First-principles data

Within GGA-PBEsol, the (111) facet of diamond (C) (6.2 Å film, hydrogen-capped) is found to have a calculated smallest direct gap of 2.920 eV. When bulk C (diamond, Fd-3m) is measured, the smallest direct gap is 7.0 eV (approximate, optical spectrum threshold). The neutral V_Sb defect (next to 6 Te) in a sheet of Bi1 Sb1 Se1 Te2 (20-atom cell) was studied in SCAN (remark: doubtful), where its work function equals 5.08 eV. Within GGA-PBE, the neutral V_Ge defect (next to 4 Si) in trigonal Ge3 Si2 Sn1 (P3m1, No. 156) (24-atom cell) is found to have a mean outward shift of the defect site's first shell of neighbours of -0.618 Å and a largest shift of a host atom of 2.070 Å. Within optB86b-vdW, trigonal C1 Ge7 (P-3m1, No. 164) (remark: doubtful: it includes the strain energy of another functional's geometry) is found to have a formation energy of 0.36 eV/atom. The neutral V_N defect (site 5 of 8) in monoclinic Ge2 N4 Si1 (Pm, No. 6) (28-atom cell) was studied in GGA-PBEsol, where its mean outward shift of the defect site's first shell of neighbours equals 0.141 Å and its largest shift of a host atom equals 0.825 Å. hexagonal In2 S1 Se1 (P6_3mc, No. 186) was studied in HSE06@PBE, where its calculated band gap equals 1.22 eV. The (110) facet of orthorhombic Mo1 Si4 W1 (Imma, No. 74) (3.9 Å film) was studied in r²SCAN+SOC (remark: doubtful: it includes the strain energy of another functional's geometry), where its surface energy equals 2.51 J/m2. Within WC, the (010) facet of orthorhombic Re1 W3 (Immm, No. 71) (6.6 Å film) is found to have a work function of 5.08 eV. A 2D sheet of monoclinic InSe (2 layers) was studied in HSE06@PBE, where its ionization potential equals 5.83 eV. The (001) surface of Ag2CO3 (P21/m) (4.9 Å film) was studied in r²SCAN, where its surface energy equals 0.51 J/m2. Within GGA-PBEsol, the Pd_Ag defect in cubic Ag1 Cu4 Sm1 (F-43m, No. 216) (1 in 4) (remark: not the ground state) is found to have a substitution energy of -0.56 eV. Within vdW-DF-C09, the (010) surface of Cu2InAlO4 (C2/m) (4.6 Å film) (remark: doubtful: it includes the strain energy of another functional's geometry) is found to have a surface energy of 1.42 J/m2.